crystal & system & functional & remark & result \\
\hline
HfI$_{4}$ on am-SiO$_{2}$ with a surface OH concentration of 4.1×10¹⁴ cm⁻² & adsorbed as the whole molecule, 0.69 per square nanometre & ωB97M-V//r2SCAN+rVV10 & the same calculation in r2SCAN+rVV10 missed its lab check; one small patch, and a learned potential made the glass; the surface is metastable, as it has a lower form & energy of adsorption, negative when adsorption is favorable -1.52 eV \\
Ru(acac)3(ads) on Ru(10$\bar{1}$1) & acac: acetylacetonate & rev-vdW-DF2 & this method missed its lab check; close to its periodic image, so may depend on the cell's size & E$_{ad}$ (negative = bound) -5.55 eV; formation energy w.r.t. Ru(s) + CH$_{4}$(g) + H$_{2}$O(g) + H$_{2}$(g) 11.52 eV \\
Si$_{2}$Cl$_{6}$ adsorbate on a fluorinated m-HfO$_{2}$($\bar{1}$11) slab, 18.3 F atoms/nm² & adsorbed as the whole molecule, 0.76 per square nanometre & ωB97M-V//r2SCAN+rVV10 & not checked against measurements; the surface is metastable, as it has a lower form & energy of adsorption, negative when adsorption is favorable -0.64 eV \\
AlCl3/Si(110):H, with each top-layer Si bonded to a single H & not dissociated, surface concentration 0.80E14 cm-2 & rev-vdW-DF2//r2SCAN+rVV10 & not checked against measurements; counts from the monomer, though the vapour can be largely dimers & energy of adsorption, negative when adsorption is favorable -0.63 eV \\
As(NMe2)3 adsorbed on hydroxylated α-Al2O3(0001), with 15.3 bridging OH per nm² & adsorbed as the whole molecule, 0.73 per square nanometre & r2SCAN+rVV10 & not checked against measurements & energy of adsorption, negative when adsorption is favorable -0.85 eV \\
CH3NCCH2 adsorbed on Si-terminated NiSi2(111) & - & r2SCAN+rVV10//rev-vdW-DF2 & the same calculation in rev-vdW-DF2 missed its lab check & E$_{ad}$ (negative = bound) -2.36 eV; E$_{f}$ [CH$_{4}$(g)/NH$_{3}$(g)/H$_{2}$(g) reference] 3.33 eV \\
SiHCl$_{3}$ on clean monoclinic ZrO$_{2}$($\bar{1}$11) & adsorbed as the whole molecule, 0.75 per square nanometre & RPBE-D3//r2SCAN+rVV10 & not checked against measurements; at best metastable, as a reacted form is lower in r2SCAN+rVV10 & energy of adsorption, negative when adsorption is favorable -0.98 eV \\
atomic F adsorbed on W(110), with half a layer of O in threefold hollows (2×1) & coverage 0.88 per nm² & rev-vdW-DF2 & not checked against measurements & energy of adsorption, negative when adsorption is favorable -4.92 eV; adsorption energy relative to ½ F$_{2}$ -3.74 eV \\
H$_{2}$O$_{2}$ adsorbed on the (0001) face of β-Si$_{3}$N$_{4}$ carrying 6.0 × 10¹⁴ cm⁻² NH$_{2}$ and 6.0 × 10¹⁴ cm⁻² NH & adsorbed as the whole molecule, 0.67 per square nanometre & rev-vdW-DF2//r2SCAN+rVV10 & not checked against measurements & energy of adsorption, negative when adsorption is favorable -0.61 eV \\
Zn(N(CH3)2)(C2H5) adsorbed on Mo(110) & - & r2SCAN+rVV10//rev-vdW-DF2 & the same calculation in rev-vdW-DF2 missed its lab check & E$_{ad}$ (negative = bound) -2.98 eV; formation energy w.r.t. Zn(s) + CH$_{4}$(g) + NH$_{3}$(g) + H$_{2}$(g) 2.09 eV \\
Si$_{3}$H$_{8}$ adsorbed on a NiSi(111) surface terminated by nickel and silicon and already carrying 1.9 cyclopentadienyl ligands per square nanometer & 1.54 nm² of surface per periodic cell & r2SCAN+rVV10//rev-vdW-DF2 & the same calculation in rev-vdW-DF2 missed its lab check on clean surfaces & E$_{ad}$ (negative = bound) -0.58 eV \\
OH adsorbate on dimerized Si$_{0.5}$Ge$_{0.5}$(100), 2×1 reconstruction, every dimer atom carrying exactly one Cl & adsorbed as the whole molecule, 0.82 per square nanometre & RPBE-D3//r2SCAN+rVV10 & not checked against measurements; one random arrangement of the alloy; a bond of the surface opens & energy of adsorption, negative when adsorption is favorable -2.83 eV \\